DFT results

Within ωB97M-V//ωB97X-D3(BJ), the gas-phase dissociation TeEtCl⁻ → TeCl + C2H5⁻ (remark: not checked against measurements) is found to have a dissociation energy (T = 0 K) of 3.90 eV. the O⁻ + AsCl dissociation channel of isolated AsOCl⁻ was studied in ωB97M-V//ωB97X-D3(BJ) (remark: not checked against measurements), where its dissociation energy (T = 0 K) equals 5.36 eV. Within ωB97M-V//ωB97X-D3(BJ), the dissociation of PH2I⁻ into PH2⁻ and I in the gas phase (remark: not checked against measurements) is found to have a dissociation energy (T = 0 K) of 2.05 eV. the gas-phase dissociation nPrCHO⁺ → CH3CH2CHCHO + H⁺ (parent molecule: butanal) was studied in ωB97M-V//ωB97X-D3(BJ) (remark: not checked against measurements), where its dissociation energy (T = 0 K) equals 7.53 eV.